| compound | space group | system | functional | remark | result |
|---|---|---|---|---|---|
| CuAl2 intermetallic | I4/mcm, tetragonal | Sb substitutional on Al (Sb_{Al}) | r²SCAN | not checked against measurements | relative formation energy of Sb (most stable site = 0) under extreme Cu-rich conditions, at which a native defect forms at no energy cost 0.00 eV; relative formation energy of Sb (most stable site = 0) under extreme Al-rich conditions, at which a native defect forms at no energy cost 0.00 eV; E_f − E_f,min for Sb sites at mid-range chemical potentials 0.00 eV |
| otherwise H-covered 4H-SiC(000-1) with bilayer steps | - | reaction Al(CH3)3(g) → Al(CH3)2* + CH3* (dissociative adsorption) at two neighbouring atoms of a step's edge (bare Si and bare Si), 2.62 nm² cell | ωB97M-V//r2SCAN+rVV10 | not checked against measurements; a structure isn't fully relaxed; its electronic state is in doubt | E_ads of the unreacted molecule (negative = bound) -1.93 eV; energy change on going from the separated reactants to the product -3.44 eV |
| LaOs2Si2 | I4/mmm | r2SCAN structure | LAK | - | product of bulk resistivity and electron mean free path for current along a, with constant mean free path 22.4 ×10⁻¹⁶ Ω m²; product of bulk resistivity and electron mean free path for current along c, with constant mean free path 10.1 ×10⁻¹⁶ Ω m²; ρ·λ (constant-MFP model, with ρ taken as 3/Tr σ) 15.9 ×10⁻¹⁶ Ω m² |
| reaction of Rh(CH2CHCH2)3 with Si2H6 to form Rh(CH2CHCH2)2(SiH3) and SiH3CH2CHCH2 in the gas phase | - | - | transition-state theory with Eckart tunneling on ωB97M-V//ωB97X-D3(BJ) | not checked against measurements | log10 k at 100 °C (high-pressure limit, k in cm³ molecule⁻¹ s⁻¹) -21.1; log10 k at 200 °C (high-pressure limit, k in cm³ molecule⁻¹ s⁻¹) -19.9; log10 k at 300 °C (high-pressure limit, k in cm³ molecule⁻¹ s⁻¹) -19.1; log10 k at 400 °C (high-pressure limit, k in cm³ molecule⁻¹ s⁻¹) -18.5 |
| reaction Rh(cod)(Cp)* → Rh(cod)* + (Cp)* on Rh(211) | - | cod: 1,5-cyclooctadiene | rev-vdW-DF2 | this method puts whole depositions too far uphill | ΔE of reaction with adsorbates at infinite separation -1.62 eV |
| native oxide of Co metal (wurtzite CoO(0001) model, 5.7 bridging OH groups per nm²) | - | tricarbonyl(trimethylenemethane)ruthenium adsorbed on a full inhibitor layer of acetic acid (bound by AcOH + OH* → C2H3O2* + H2O; 5.7 per nm²), supercell area 1.40 nm², p_gas = 10 Pa | transition-state theory on rev-vdW-DF2//r2SCAN+rVV10 | not checked against measurements; this method nearly closes the oxide's gap; with estimated vibrations | log10 of the equilibrium fractional coverage by the intact molecule at 250 °C, ignoring reactions -11.0 |
| the gas-phase dissociation ZnEt2(OH2)⁺ → ZnEt(OH2)⁺ + C2H5 | - | - | ωB97M-V//ωB97X-D3(BJ) | not checked against measurements | energy change on dissociation at 0 K 0.78 eV |
| HfCl4 adsorbed on bare IrO2(110) | - | coverage 0.83 per nm², intact | r2SCAN+rVV10 | partly dissociated, with a bond stretched by over 18%; the thin slab distorts; at best metastable, as a reacted form is lower in r2SCAN+rVV10 | total Bader charge summed over the adsorbate atoms, net of nuclear charge 0.32 e; adsorption-induced work function change 0.74 eV |
| interstitial O at the coincidence interface of B20 CoSi(001) with bcc Ta(110) | - | one impurity atom per 1.15 nm², near-coincidence match of 6:15 surface cells, in-plane rotation 1°, misfit accommodated by straining the tantalum 2.7% and -3.2% | r²SCAN | not checked against measurements; an idealized interface, with no sites tried inside the Ta; may not be fully relaxed; the host has moments that may be an artifact; the interface was relaxed in a higher electronic state | E_seg at the most stable site, relative to a bulk CoSi interstitial site (negative = bound) -5.10 eV |
| amorphous In-Ga-Zn oxide (In:Ga:Zn = 5:1:3) | - | In atom (with a share of the trapped electrons; neighbours O at 2.20, 2.21, 2.23 and 2.23 Å; nearest metal In at 2.99 Å; 1.8 Å from the defect) at an O vacancy (charge 0; the missing O was bonded to 4 In; nearest metals In at 1.8 Å, In at 2.2 Å, In at 2.3 Å, In at 2.5 Å and In at 3.7 Å) | r²SCAN | a learned potential made the glass | s-electron gain inside the atomic sphere vs. the same atom with no defect 0.15 |
| B-O bond-breaking reaction in wet etching of borosilicate glass (modeled as a B(OH)2-OSi(OH)3 cluster) by aqueous HF | - | 3 additional explicit H₂O, etchant at 1 mol L⁻¹, associative reaction path | r2SCAN-D4/SMD//B3LYP-D4 | this method missed its lab check | Gibbs free energy of the reactant complex relative to the separated reactants at 25 °C 10.0 kJ/mol; Gibbs free energy difference ΔG at 25 °C of transition state 1 (B-F formation accompanied by H transfer) with respect to the sum of the isolated reactants 41.0 kJ/mol; Gibbs free energy of the first intermediate (adduct) relative to the separated reactants at 25 °C 12.6 kJ/mol; Gibbs free energy of the second intermediate (adduct) relative to the separated reactants at 25 °C 24.6 kJ/mol; free energy of the third transition state (B-O bond breaking) with respect to the isolated reactants at 25 °C 36.2 kJ/mol; relative free energy of the product complex (PC) at 25 °C, with the sum of the isolated reactants set to zero 9.8 kJ/mol |
| one added water molecule (whole or as two hydroxyls) in amorphous Ga-Zn oxide (Ga:Zn = 2:1) | - | at a site beside a void where it rests at charge 0 as a whole molecule, with O bonded to Zn at 2.14 Å, Fermi level at the conduction band minimum, against water vapour | HISS | a learned potential made the glass; not checked against measurements, and a related check on crystals missed; without dispersion; one site in one model | ΔE_f (charge 0) -0.51 eV |
| a-InGaZnO4 obtained at a quenching rate of 270 K ps⁻¹ | - | O atom (bonded to 1 In and 2 Zn; 3.46 Å from the defect) at an O vacancy (charge 0; the missing O was bonded to 1 In, 1 Ga and 2 Zn; nearest metals Ga at 1.7 Å, In at 1.8 Å, Zn at 2.5 Å, Zn at 2.6 Å and Ga at 3.4 Å) | r²SCAN | not checked against measurements; a learned potential made the glass; with the core hole its sign may differ | initial-state O 1s core-level binding energy shift relative to the O average in the defect-free film 0.01 eV; initial-state O 1s core-level shift (CLS) from the same atom's binding energy in the pristine structure 0.21 eV |
| F–Ti pair (neutral atoms, isolated) | - | zero of energy at infinitely separated atoms, lowest electronic state obtained | scalar-relativistic MP2 | not checked against measurements | pair potential V(r) at r = 0.9 Å 46.23 eV; pair potential V(r) at r = 1 Å 27.20 eV; pair potential V(r) at r = 1.1 Å 14.50 eV; pair potential V(r) at r = 1.2 Å 6.046 eV; pair potential V(r) at r = 1.3 Å 0.650 eV; pair potential V(r) at r = 1.4 Å -2.560 eV |
| w-AlN | - | Si substitutional on N (Si_{N}), total magnetic moment 2 μB for q = +3 and 3 μB for q = +2 | r²SCAN | one charge is never the lowest (negative U); the spin is unsure | ΔQ (+3/+2) 5.58 amu^½ Å; ΔR_max between charge states +3 and +2 0.68 Å |
| the reaction COH* → OH* + C* on Ni/Si-terminated NiSi(010) (axes b < a < c) | - | - | optB88-vdW//rev-vdW-DF2 | not checked against measurements | ΔE of reaction with adsorbates at infinite separation -1.22 eV |
| gas-phase reaction [InCl2(OMe)]2 → 2 InCl2(OMe) | - | - | r2SCAN-D4//PBE0-D3(BJ) | not checked against measurements | dissociation enthalpy at 298 K 231.6 kJ/mol |
| non-crystalline SiO2 | - | reaction Si-O + HCl → Si-Cl + H-O of one molecule with one Si-O bond, precursor state, intact molecule beside a representative 1.62 Å bond in a 140° Si–O–Si bridge, target Si bound to 4 O, departing O to 2 Si | r2SCAN+rVV10 | a learned potential made the glass | net charge on the attacked Si by Bader partitioning 3.26 e; Bader charge on the leaving O atom -1.63 e; net Bader charge on the reacting molecule's Cl -0.32 e; QTAIM charge of the transferred H atom 0.32 e |
| wurtzite ZnO with Be on 8.33% of the cation sites | - | (0001) film at 0% biaxial strain, one quasi-random Zn44Be4O48 cell, single domain | LDA | the same calculation in r2SCAN+rVV10 missed its lab check | piezoelectric strain coefficient d33,f of a clamped thin film, normal to the film plane 5.09 pm/V |
| bare Ru(0001) | - | (cyclopentadienyl)tris(dimethylamido)hafnium adsorbed on a full inhibitor layer of 2,2,6,6-tetramethyl-3,5-heptanedione (enol) (bound by Hthd → C11H19O2* + ½ H2; 1.9 per nm²), 1.57 nm² cell | transition-state theory on r2SCAN+rVV10 | not checked against measurements; with estimated vibrations | log10 of the first-order rate constant for molecular desorption in s⁻¹ at 150 °C 12.1 |
| ferroelectric o-phase (Pca21) Hf0.5Zr0.5O2 (001) layer between two grounded Ti-terminated TiN (111) contacts | - | 8 cation planes thick, ordered alloy, rock-salt TiN strained to fit the film, abrupt single-domain model, polarization counted from cubic fluorite, polarized from bottom to top, with one O vacancy in the outermost layer at the top interface, one per 79 Å², neutral cell | PBEsol with a finer k-mesh on r2SCAN+rVV10 geometries | not checked against measurements; the film became distorted at an interface | uncorrected E_vac relative to O2 at 0 K 5.22 eV |
| V_O + Cl near the interface of a-SiO2 on a-InGaZnO4 (model 2) | - | depth in a-SiO2 = 1.7 Å, relative to interface 1 | HSE | one site in one model | net spin moment, q = +1 0.00 μ_B; shortest bond length of the Cl atom, to Si, charge state +1 2.114 Å; IAO charge of the Cl atom, charge state +1 -0.13 e |
| gaseous SOCl⁻ | - | triplet, anion of: chlorooxosulfur | ωB97X-D3(BJ) | a ground state's spin is unsure | energy of zero-point vibrations 0.090 eV |
| interstitial H in a stack of amorphous Ta2O5 sandwiched between TiN(001) electrodes | - | site 5.7 Å from the electrode's outer plane (interface 1, in a-Ta2O5), 8.6×10¹³ /cm² | r²SCAN | one site in one model; includes a wider rearrangement of the stack; only one void was searched; not checked against measurements | E_f(E_F,electrode) relative to molecular H2 0.26 eV |